First-principles data

[HISS] rhombohedral intermetallic Sc3Rh4Zn (R-3m), (10-10)-oriented surface, film 5.1 angstroms in thickness: density of electronic states g(E) within roughly 0.2 eV on either side of the Fermi level = 0.395 states/eV per atom
[rev-vdW-DF2] pyrite-type GeN2: formation enthalpy = 0.11 eV per atom
[sX-LDA] rhombohedral radium strontium sulfide RaSrS2 (R-3m), arsenic on the sulfur site (As_S), site fraction 1/14: total spin moment m_s of the cell = 1 Bohr magnetons, max. atomic spin moment m_s = 0.392 Bohr magnetons
[PET-OMat-S (machine-learned potential)] monoclinic cobalt nickel boride Co5NiB2 (C2): atomic volume = 9.3 Å3/atom
[DFT-HSE06] BaScTe3 (C2/m), (001) surface, 8.1 Å film: electron affinity (EA) = 4.19 eV
[PET-OMat-S (machine-learned potential)] hexagonal intermetallic LaScCu4 (P6/mmm): atomic volume = 18.2 Å3/atom
[DFT (LDA)] orthorhombic ordered In0.2Ga0.8P0.8Sb0.2 (Imm2), neutral gallium antisite on the phosphorus site (Ga_P) (next to 4 Ga), simulation box of 30 atoms (remark: doubtful): total spin moment m_s of the cell = 0.180 Bohr magnetons, max. atomic spin moment m_s = 0.032 Bohr magnetons
[SOGGA] orthorhombic CdHg2Se2Te (Cmc2_1), (110)-oriented surface, film 6.6 angstroms in thickness: valence band maximum below the vacuum level = 5.39 eV
[DFT-HSE06] monoclinic Rb2MoO2S2 (C2/c), niobium on the molybdenum site (Nb_Mo), site fraction 1/4: a = 12.01 Å, b = 7.429 Å, unit-cell parameter c = 10.13 Å, avg. dopant–NN distance (2 neighbors) = 1.778 Å, volume change per atom = 0.935 %
[DFT-HSE06] tetragonal intermetallic RuIrCuAl (P4mm): density of electronic states g(E) within roughly 0.2 eV on either side of the Fermi level = 0.552 states/eV per atom, average v_F = 3.769 10⁵ m/s
[OFR2] rhombohedral hafnium niobium tungsten carbide HfNb3WC5 (R3m), titanium on the tungsten site (Ti_W), site fraction 1/4: density of electronic states g(E) within roughly 0.4 eV on either side of the Fermi level = 0.313 states/eV per atom
[rMS-RPBEl] rhombohedral yttrium scandium oxide Y3ScO6 (R-3), hafnium on the yttrium site (Hf_Y), site fraction 1/12: theoretical widest DOS gap near the Fermi level E_F = 3.803 eV, theoretical HOMO-LUMO energy gap ΔE_HL = 0.848 eV
[mBEEF] orthorhombic titanium aluminide (Pmma), (010)-oriented surface, film 9.7 angstroms in thickness: vacuum work function = 4.15 eV
[DFT-r2SCAN] monoclinic Sc2NO (C2/c), (001)-oriented surface, film 11.1 angstroms in thickness: average nearest-neighbor distance ⟨d_NN⟩ = 2.176 Å, height difference between the highest and lowest nuclei in the film = 8.970 Å, minimum distance between any two atoms = 2.123 Å
[optB86b-vdW] tetragonal intermetallic Sc4PdPt17Bi2 (I4mm): density of electronic states g(E) within roughly 0.4 eV on either side of the Fermi level = 0.524 states/eV per atom
[PBEsol+DMFT] orthorhombic cobalt germanide Co5Ge (Cmmm): largest lasting magnetic moment of any d shell in the paramagnetic regime = 0.775 Bohr magnetons, largest instantaneous d-shell moment m_inst = 1.589 Bohr magnetons
[WC] AuSn (P4/mmm), (110) surface, 14.6 Å film (remark: doubtful: it includes the strain energy of another functional's geometry): surface energy γ = 0.54 J m⁻²
[optPBE-vdW] Ga7N2P3As2 (P1), S substituting for N (site 2 of 2), 1 in 4 (remark: doubtful): energy of substitution = -0.85 eV
[DFT-PBEsol] rhombohedral potassium manganese bromide K4MnBr6 (R-3c), neutral vacant manganese site (Vac_Mn), 44-atom host supercell, chemical potentials taken from the elemental phases: E_f = 2.02 eV
[DFT-r2SCAN] tetragonal titanium palladium silicide Ti2PdSi2 (P4/mbm), (100)-oriented surface, film 9.3 angstroms in thickness: surface energy γ = 2.17 J m⁻²
[DFT-HSE06] monoclinic intermetallic Ag3In (C2/m), tin on the indium site (Sn_In), site fraction 1/8: density of electronic states g(E) within roughly 0.4 eV on either side of the Fermi level = 0.265 states/eV per atom
[DFT-PBEsol] AgCuAl2Se4 (I-42m), (100) surface, 5.6 Å film: electron affinity (EA) = 4.82 eV
[MACE-MPA-0 (machine-learned potential)] BaSrUCoO6 (F-43m) (remark: doubtful: the cell and its end members may not have kept one structure): energy relative to the composition-weighted average of Ba2UCoO6 and Sr2UCoO6 in their Fm-3m forms = 3.772 meV per atom
[DFT-HSE06] monoclinic ordered ZrTe0.75Se0.25 (Pm): v_t (polycrystal) = 2.698 km/s, Debye temperature from elastic wave velocities = 313.1 K
[DFT (LDA)] tetragonal intermetallic Au5Zn4Al (P4/mmm) (remark: doubtful): density of electronic states g(E) within roughly 0.4 eV on either side of the Fermi level = 0.223 states/eV per atom
[r2SCAN+D3(BJ)] monoclinic W3SeS4Te (Cm): D_calc = 8.256 g/cm3, average nearest-neighbor distance ⟨d_NN⟩ = 2.448 Å, a = 13.15 Å, b = 3.252 Å, unit-cell parameter c = 10.02 Å, angle between the a and c axes of the conventional cell = 123.7 degrees
[DFT (LDA)] trigonal ordered NbSnS3.5Se0.5 (P3m1): density of electronic states g(E) within roughly 0.4 eV on either side of the Fermi level = 0.342 states/eV per atom
[PBEsol+DMFT] TlAgMnSnBr6 (R3): largest lasting magnetic moment of any d shell in the paramagnetic regime = 4.838 Bohr magnetons, largest instantaneous d-shell moment m_inst = 4.855 Bohr magnetons
[r2SCAN+SOC] Mg3IrCu2 (P-3m1): formation enthalpy = -0.18 eV per atom
[DFT-HSE06] orthorhombic ordered Mg0.4Zn0.6S0.8Se0.2 (Imm2), (010)-oriented surface, film 7.8 angstroms in thickness: theoretical band gap E_g = 3.44 eV
[DFT-r2SCAN] rhombohedral GeRhTe3 (R-3) (remark: doubtful: it includes the strain energy of another functional's geometry): formation enthalpy = -0.30 eV per atom
[DFT-PBEsol] monoclinic intermetallic MgZr2 (C2/m), (10-11)-oriented surface, film 10.9 angstroms in thickness: surface energy γ = 1.41 J m⁻²